Computed values

MgO, nitrogen-nitrogen pair (NO–NO), charge -1, spin 1/2, about D2h symmetry, nucleus: Mg with 5 O at 2.11 to 2.13 Å and 1 N at 2.12 Å, 2.12 Å from the atom with the most spin, mean of 4 alike | HSE06 | e²qQ/h for ²⁵Mg -3.95 MHz | asymmetry of the EFG tensor 0.01 | spin-up minus spin-down electron count in the atom's Voronoi cell 0.015 electrons | spin-up minus spin-down s occupation in the atom's PAW sphere 0.001 electrons | site-projected net spin of p character (PAW sphere) 0.003 electrons | atomic d spin population ρd (PAW sphere) 0.002 electrons